At the r2SCAN+rVV10 level, the band of the Si-H stretch of SiH bonded to three Si (one mode per cell) at the reacting site before the step BH3(g) + H* → BH2* + H2(g) (at a surface Ge atom next to Si) on Si(001)-(2×1):H surface (cell area 2.4 nm²) shows a mean bond length ⟨r⟩ of the stretching bonds of 1.492 Å and a longitudinal Cartesian force constant between the bonded atoms of 16.1 eV/Å².
At the RPBE-D3(0) on r2SCAN+rVV10 geometries level, one Ar atom on free-standing monolayer h-BN with a ten-atom hole (two fused rings) whose 8 rim atoms each carry one H (the relaxed defect's two sides differ, and one is called the upper) (remark: r2SCAN+rVV10 missed its lab check on the few such cases measured) shows an adsorption energy (in its physisorption well on the upper side, negative if bound) of -0.097 eV.
At the transition-state theory on r2SCAN+rVV10 (no better than guessing on published processes) level, the initial uptake of dichlorobis(cyclopentadienyl)hafnium after the inhibitor (dimethylamino)trimethylsilane (100 Pa; a layer with a one-molecule gap in each cell wherever it stays) on bare W(110) versus amorphous Si$_{3}$N$_{4}$ with 4.3 NH$_{2}$ and 4.3 NH per nm² (under 10 Pa of precursor) (remark: this method missed its lab check on sticking probabilities; first steps on ideal surfaces, not a film's selectivity; one patch of a glass that a learned potential made; the limits are for a further step that takes 1 s or no time; the reference surface relaxed to a lower form; the slab has a lower form; this approach missed its lab check on selectivity; uptake on W(110) may be too high) shows a lower limit of log_10[R$_{uptake}$(W(110))/R$_{uptake}$(Si$_{3}$N$_{4}$)] at 350 °C of 5.6 and an upper limit of the common logarithm of the uptake rate on W(110) divided by that on Si$_{3}$N$_{4}$, 350 °C of 6.7.
According to scalar-relativistic ωB97M-V, the xenon–mercury neutral-atom pair in isolation (lowest-energy electronic solution found, vs. two non-interacting atoms) (remark: not checked against measurements) has an interatomic potential energy U(r) at r = 0.4 Å of 9122.9 eV, an interatomic potential energy U(r) at r = 0.45 Å of 6400.4 eV, an interatomic potential energy U(r) at r = 0.5 Å of 4650.3 eV, an interatomic potential energy U(r) at r = 0.6 Å of 2613.9 eV, an interatomic potential energy U(r) at r = 0.7 Å of 1522.3 eV and an interatomic potential energy U(r) at r = 0.8 Å of 928.0 eV.
According to r2SCAN on r2SCAN+rVV10 geometries, a Si atom (bonded to 4 C) of intact adsorbed SiMe4 on bare RuAl(110) (coverage 1.00 per nm²) has a ground-state q$_{Bader}$(Si) of 2.79 e.
According to transition-state theory with Eckart tunneling on PBE0-D3(BJ)//ωB97X-D3(BJ), the gas-phase oxidative addition IrCp(CO) + H2O → IrHCp(OH)(CO) (remark: the same calculation in ωB97M-V missed its lab check on rates; needs a change of spin, so may be far slower; overstated, as the saddle lies below the reactants; may be far slower at low pressure; strong spin-orbit coupling is left out) has a singlet-channel log₁₀[k$_{∞}$(100 °C)/(cm³ molecule⁻¹ s⁻¹)] of -10.5, a singlet-channel log₁₀[k$_{∞}$(200 °C)/(cm³ molecule⁻¹ s⁻¹)] of -11.3, a singlet-channel log₁₀[k$_{∞}$(300 °C)/(cm³ molecule⁻¹ s⁻¹)] of -11.7 and a singlet-channel log₁₀[k$_{∞}$(400 °C)/(cm³ molecule⁻¹ s⁻¹)] of -12.0.
At the r2SCAN + a Boltzmann size-effect model level, B2 AuZn (Pm-3m) ((111) top surface, current along [10-1], single crystal with fully diffuse surfaces) (remark: not checked against measurements; its bulk resistivity comes from a calculation that missed its lab check; the phonons aren't converged; the lattice has imaginary phonons at 295 K in one or more functionals) shows a line resistivity at 295 K (5 nm CD, aspect ratio 1) of 28.9 μΩ·cm, a line resistivity at 295 K (10 nm CD, aspect ratio 1) of 19.4 μΩ·cm and a line resistivity at 295 K (20 nm CD, aspect ratio 1) of 14.7 μΩ·cm.
According to r2SCAN-D4//ωB97X-D3(BJ), the gas-phase ion-pair formation e⁻ + InMe2(CH2SiMe3) → InMe(CH2SiMe3)⁺ + CH3⁻ + e⁻ (remark: not checked against measurements) has a thermochemical threshold E$_{th}$(0 K) of 8.20 eV.
According to LDA, wurtzite-type ZnO with strontium substituted on 33.3% of the cation sites (stress-free, Zn$_{32}$Sr$_{16}$O$_{48}$ SQS supercell, one configuration) (remark: the same calculation in r2SCAN+rVV10 missed its lab check) has an ε∞ (E ⊥ c) of 4.37 and an electronic contribution-only relative permittivity ε$_{∞}$,33, 3 ∥ c of 4.37.
According to LAK on r2SCAN geometries, an O atom (bonded to 2 Ga and 1 Zn; 2.97 Å from the defect) at interstitial H (charge -1; as H on metal; nearest metals Zn at 1.7 Å, Ga at 1.7 Å, Ga at 3.1 Å, In at 3.4 Å and In at 3.4 Å) in amorphous InGaZnO4 (remark: such values missed their lab check; a learned potential made the glass; usually not the lowest form at this charge; includes a lasting rearrangement of the glass) has a ¹⁷O quadrupole coupling C_Q (eQV_zz/h) of 3.31 MHz.
At the rev-vdW-DF2 level, CH$_{2}$CHCH adsorbed on Ni-terminated δ-Ni$_{2}$Si(100) (axes b < a < c) shows a shortest C–Si bond length between adsorbate and surface of 1.86 Å, a shortest C–Ni bond length between adsorbate and surface of 2.00 Å, a max. C-H bond length (adsorbate) of 1.10 Å and a longest C-C bond length in the adsorbate of 1.44 Å.
At the HSE06-D3(BJ)//r2SCAN+rVV10 level, the reaction Ti(acac)3* + F* → Ti vacancy + TiF(acac)3(g) at a top Ti atom (originally bonded to 4 O and 2 F) on fluorinated anatase TiO2(101), with 10.3 F per nm² (1.16 nm² cell) (remark: not checked against measurements; a state may be metastable; crowded by its periodic images) shows an etch product desorption energy of 3.69 eV.
At the rev-vdW-DF2//r2SCAN+rVV10 level, HBr on the pristine bixbyite Y$_{2}$O$_{3}$ (111) surface (not dissociated, surface concentration 0.52E14 cm-2) (remark: not checked against measurements; at best metastable, as a reacted form is lower in r2SCAN+rVV10) shows a ΔE$_{ads}$ (negative means binding) of -0.45 eV.
According to r2SCAN, an O atom (bonded to 1 In, 2 Ga and 1 Zn; 3.73 Å from the defect) at interstitial H (charge +1; as a hydroxyl; nearest metals Ga at 2.3 Å, Zn at 2.4 Å, Ga at 2.5 Å, Ga at 2.9 Å and In at 3.3 Å) in a-In–Ga–Zn–O with cation ratio In:Ga:Zn = 2:1:2 (remark: such values missed their lab check; a learned potential made the glass; includes a lasting rearrangement of the glass) has a ¹⁷O quadrupole coupling C_Q (eQV_zz/h) of 3.30 MHz and a η$_{Q}$ of 0.52.
According to r2SCAN+rVV10//rev-vdW-DF2, CHCHCHCHCCHC_ads on ruthenium (10$\bar{1}$1) (remark: the same calculation in rev-vdW-DF2 missed its lab check) has a ΔE$_{form}$ (ref. CH$_{4}$(g) and H$_{2}$(g)) of 5.97 eV.
At the r2SCAN level, an O atom (bonded to 3 Hf at 2.02 to 2.17 Å; 4.4 Å into the monoclinic HfO2(010) from the electrode's outer plane) in a stack of monoclinic HfO2(010) between Mo(110) electrodes (remark: one small model of the interface) shows a q$_{Bader}$(O) in the ground state of -1.33 e and a screening charge (electrons gained) on the core-hole atom in bands within roughly 1 eV of E$_{F}$ of 0.00.
According to LC-ωPBE-D3(BJ)/SMD//B3LYP-D4, the aqueous cleavage of the Ge-O bond of Ge(OH)3-OGe(OH)3 (a cluster model of GeO2) by HCl (3 further explicit waters, etchant at 1 mol/L, its parts already together, associative path) (remark: this method missed its lab check) has an effective activation Gibbs energy at 25 °C (maximum rise above the lowest preceding minimum, reactants included) of 28.5 kJ mol⁻¹ and a log10 of the reaction rate per bond in 1/s from the Eyring equation at 25 °C with the preassociated etchant complex at 1 M of 7.8.
According to HSE06 + Boltzmann transport with a constant mean free path, Pd$_{2}$Sn (Pnma, orthorhombic) (at the r2SCAN equilibrium geometry, lattice constants ordered b < a < c) (remark: the same calculation in r2SCAN missed its lab check; a component's sign depends on the scattering that is assumed) has an ordinary Hall coefficient R$_{0}$ at 295 K in a weak field parallel to a (negative for electron-like carriers) of -0.945 ×10⁻¹⁰ m³/C, a low-field ordinary Hall constant at 295 K for a field applied along the b direction (positive if hole-like) of -2.17 ×10⁻¹⁰ m³/C, an initial slope dρ_H/dB of the ordinary Hall resistivity at 295 K for B ∥ c (negative if electron-like) of -0.268 ×10⁻¹⁰ m³/C and a low-field ordinary Hall constant at 295 K, averaged over field directions (positive if hole-like) of -1.13 ×10⁻¹⁰ m³/C.
According to ωB97M(2)//PBE0-D3(BJ), the gas-phase reaction GePhCl3 → GeCl3 + Ph (remark: not checked against measurements) has a bond dissociation enthalpy at 298 K of 377.2 kJ mol⁻¹.
At the PBE0-D3(BJ)//ωB97X-D3(BJ) level, gaseous Si(nPr)F2 (name: difluoro(propyl)silicon) (remark: not checked against measurements) shows a VIE of 8.57 eV, an adiabatic IP of 7.18 eV, an electron affinity (vertical) of 0.80 eV and an anion VDE of 2.07 eV.
At the ωB97M-V without VV10//ωB97X-D3(BJ) level, gaseous Rh(EtCp)(C2H4)2 (name: (ethylcyclopentadienyl)bis(ethylene)rhodium) shows a dipole moment of 1.05 D.
At the r2SCAN + Landauer transport level, the fcc Cu(111) / 1 atomic plane of hcp Ru(0001) / fcc Cu(111) junction (listed from the bottom up, coherent, strained by up to 6.5%, close-packed rows parallel, the two leads aligned) (remark: this method missed its lab check on sharp joins of pure metals; an idealized interface; it has moments that may be an artifact) shows a spin-up specific resistance of 0.548 fΩ m² and an AR_↓ of 0.855 fΩ m².
According to HSE06 + one-dimensional multiphonon theory, phosphorus substituting for silicon neighboring a hydrogen interstitial in beta-Si$_{3}$N$_{4}$ (total magnetic moment 1 μB for q = -1 and 0 μB for q = -2) (remark: it has rearranged away from the named sites; one charge is never the lowest (negative U); such values missed their lab check badly, and real capture can be far faster) has a direct nonradiative multiphonon electron capture cross section at T = 300 K, initial charge state -1 of 1.9e-18 cm², a direct nonradiative multiphonon electron capture cross section at T = 150 K, initial charge state -1 of 2.5e-19 cm², a direct nonradiative multiphonon electron capture cross section at T = 450 K, initial charge state -1 of 5.3e-18 cm², a C$_{n}$ (300 K, direct multiphonon capture, defect charge q = -1 before capture) of 2.7e-11 cm³/s and an apparent activation energy for thermally activated electron capture, from σ$_{n}$(T) near 300 K, capture at charge -1 of 0.07 eV.
According to r2SCAN, the (321) twin boundary in rutile SnO2 (remark: from thin grains and few k-points, so it can be tenths of an eV off) has a highest occupied eigenvalue relative to the bulk VBM of 0.17 eV and a lowest empty level relative to the bottom of the bulk conduction band of -0.24 eV.